Simulation summary

K interstitial at the 30° Shockley partial dislocation in Si [#227] (Burgers vector 1/6⟨112⟩, line along ⟨110⟩, glide plane (111), core structure: glide set, with its core atoms paired along the line, one defect per 15.4 Å of line) was studied in HSE06 on r²SCAN geometries (remark: the same calculation in r2SCAN missed its lab check), where its defect–dislocation interaction energy at defect charge q = +1, with attraction counted as positive equals 3.73 eV.